Computed values

We ran HSE06 on Na₂AgPO₄ in I4̄2m, tetragonal and found that its calculated band gap E_g is 3.39 eV.
We ran LDA on a Hf_{Bi} center in BiBO₃ (bismuth orthoborate) in P2₁/c, monoclinic (1-in-8 replacement) and found that its total magnetization of the cell is 1 μ_B and its maximum spin magnetic moment on a single atom is 0.499 μ_B.
We ran HSE06 on the (111) surface of Te in Pm-3m (10.9 Å film) (remark: doubtful: the gap is so narrow that the bands may be crossed or inverted) and found that its calculated band gap E_g is 0.13 eV. In the lab, bulk Te (trigonal) shows a band gap of 0.33 eV (300 K, direct).
We ran r2SCAN+SOC on the (010) surface of Ta2WMo2 in Fmm2 (9.1 Å film) and found that its density of states within about 0.2 eV of the Fermi energy is 0.697 states/eV per atom.
We ran MACE-MPA-0 (machine-learned potential) on an O_{S} center (next to 2 Cu and 2 Ge) in Cu₂GeS₃ (copper germanium sulfide) in Imm2, orthorhombic (1-in-15 replacement) and found that its substitution energy E_sub is -0.91 eV.
When Co₄PdAl₅(101) in P4/mmm, tetragonal (d_slab = 11.0 Å) is calculated with SevenNet-l3i5 (machine-learned potential), the specific surface energy is 2.07 J m⁻².
We ran PET-OMat-S (machine-learned potential) on a Sn_{Ga} center in Sr₂RhGa in R3m, rhombohedral (1-in-7 replacement) and found that its substitution energy E_sub is 0.03 eV.
When Pd₅Te in C2/m, monoclinic is calculated with GGA-PBEsol, the mean atomic volume is 15.6 Å3/atom.